Simulation summary

formula  system  theory  remark  result
ceria (cerium dioxide)  interstitial potassium (K_i)  r2SCAN  a lower state may be missing  unpaired-spin count for q = +1 0.0; unpaired-spin count for q = 0 1
beta-gallium(III) oxide  tantalum substitutional on gallium (Ta_Ga), charge +1, spin 1/2, on the Ga site with 6 O at a mean 2.00 Å, about Cs symmetry, nucleus: Ga with 6 O at 1.91 to 2.08 Å, 3.14 Å from the atom with the most spin, mean of 2 alike  PBEsol on HSE06 geometries  sensitive to the k-mesh; the isotropic part lacks core polarization  isotropic hyperfine parameter a(⁶⁹Ga) 495 MHz; anisotropic part (A∥ − a_iso)/2 of the ⁶⁹Ga hyperfine interaction 2.32 MHz
vitreous HfSiO4  reaction Hf-O + H2S → Hf-SH + H-O of one molecule with one Hf-O bond, single site chosen for a low-energy product: bond length 1.97 Å, Hf under attack with 6 O neighbors, departing O with 2 Hf neighbors and a bond angle of 107°  r2SCAN on r2SCAN+rVV10 geometries  barely checked against measurements; a learned potential made the glass; other bonds change too; probably about 0.2 eV too low, to judge by coupled cluster on molecules; the search is unsure in glasses with a metal; includes the molecule's move from another atom, where it may react more easily; the attacked bond doesn't fully break  reaction barrier measured from the molecule's most stable state beside the bond 0.91 eV
baddeleyite (zirconium dioxide)  yttrium-lanthanum pair (Y_Zr–La_Zr), charge -1, spin 1/2, about C1 symmetry, nucleus: O with 3 Zr at 2.14 to 2.25 Å and 1 La at 2.42 Å, 4.44 Å from the atom with the most spin  r2SCAN on HSE06 geometries  this charge is never the stable one; in a test radical the isotropic part was over 25% off the all-electron value  ¹⁷O A_iso -4.29 MHz; anisotropic part b of the ¹⁷O hyperfine interaction (A∥ = a_iso + 2b) -3.04 MHz